Simulation summary

Ru<sub>2</sub>SnPb<sub>3</sub>O<sub>9</sub> in P4/mmm, (001) biaxial strain, ε = +4.5%
functional: AM05
density of states within about 0.4 eV of the Fermi energy: 0.528 states/eV per atom